Computed values

Calculations on MoBeB4 (No. 187) with r²SCAN yield a volume of 8.3 Å³/atom.
With r²SCAN, we obtain for MoPt (No. 51) a r2SCAN resistivity of a square wire of width 8 nm at 300 K of 17.5 uOhm cm.
Calculations on Pd3Tl2Te2 (R-3m) with r²SCAN yield a volume of 23.5 Å³/atom.
Calculations on Ti2WS8 (No. 6) with r²SCAN+rVV10 yield an E_f of -1.07 eV per atom.
With r²SCAN+rVV10, we obtain for Th3Pd4 (R-3) a calculated E_g of 0.00 eV.
With r²SCAN, we obtain for NaMnFeAs2 (No. 119) a net magnetization of 0.01 Bohr magnetons per atom.
With r²SCAN, we obtain for LiCu2VS4 (No. 111) a volume of 20.8 Å³/atom.
Experiment gives Ca2Nb2O7 (phase not stated) a band gap of 4.3 eV (powder). With HSE, we obtain for layered perovskite Ca2Nb2O7 (No. 4) a calculated E_g of 4.59 eV.
With r²SCAN+rVV10, we obtain for TlIF6 (No. 148) an E_f of -1.75 eV per atom.
With r²SCAN, we obtain for DyGaO3 (No. 185) a volume of 12.3 Å³/atom.
With r²SCAN, we obtain for La3Y2N (No. 194) a volume of 28.5 Å³/atom.
Calculations on Na3Li2ReO6 (No. 12) with r²SCAN (remark: or more) yield a maximum eigenvalue of the hole effective-mass tensor of 50 m0.